First-principles data

When a (010) slab of KTl2Br3 [#71] (13.1 Å film) is calculated with r²SCAN+SOC (remark: doubtful: it includes the strain energy of another functional's geometry), the surface energy is 0.10 J/m².
When a (11-20) slab of Ga4N3P [#160] (5.0 Å film) is calculated with r²SCAN+SOC (remark: doubtful: it includes the strain energy of another functional's geometry), the surface energy is 1.18 J/m².
When a (10-10) slab of MgSc2N [#194] (8.3 Å film) is calculated with PET-OMAD-S (machine-learned potential), the surface energy is 1.34 J/m².
When the (10-10) surface of Ca2MgS3 [P-3m1] (10.1 Å film) is calculated with HISS (remark: doubtful: it includes the strain energy of another functional's geometry), the surface energy is 1.16 J/m².
When a (010) slab of GeSi2O6 [#15] (11.1 Å film) is calculated with HSE06, the surface energy is 2.04 J/m².
We ran r2SCAN on the (11-20) surface of CaZn [R-3m] (4.3 Å film) and found that its surface energy is 0.75 J/m².
We ran r²SCAN+D4 on a (010) slab of CsLiCdO2 [#2] (16.9 Å film) (remark: doubtful: it includes the strain energy of another functional's geometry) and found that its surface energy is 0.65 J/m².
When a (11-20) slab of Y2AuCuSi2 [#187] (4.2 Å film) is calculated with PBEsol, the surface energy is 1.54 J/m².
When a (010) slab of Ge4S2SeTe [#11] (7.8 Å film) is calculated with HSE06 (remark: doubtful: it includes the strain energy of another functional's geometry), the surface energy is 0.06 J/m².
We ran HSE06 on a (100) slab of NaO2Cl [#15] (8.7 Å film) and found that its surface energy is 0.15 J/m².
We ran SevenNet-0 (machine-learned potential) on a (100) slab of MgSnP [#129] (4.4 Å film) and found that its surface energy is 0.40 J/m².
We ran EAM (force field) on a (001) slab of PdAg2 [#62] (13.6 Å film) and found that its surface energy is 1.15 J/m².
We ran LDA on the (100) surface of CaMgZn2Al [I-4m2] (12.6 Å film) (remark: doubtful: it includes the strain energy of another functional's geometry) and found that its surface energy is 1.03 J/m².
When the (110) surface of Au3InSb2 [I4/mmm] (11.2 Å film) is calculated with r²SCAN+SOC (remark: doubtful: it includes the strain energy of another functional's geometry), the surface energy is 0.48 J/m².
We ran r2SCAN on the (101) surface of Ru4FeGa5 [P4/mmm] (11.7 Å film) (remark: doubtful: it includes the strain energy of another functional's geometry) and found that its surface energy is 2.26 J/m².
We ran r2SCAN on the (010) surface of Zr4BTe4 [C2/m] (5.6 Å film) (remark: doubtful: it includes the strain energy of another functional's geometry) and found that its surface energy is 1.01 J/m².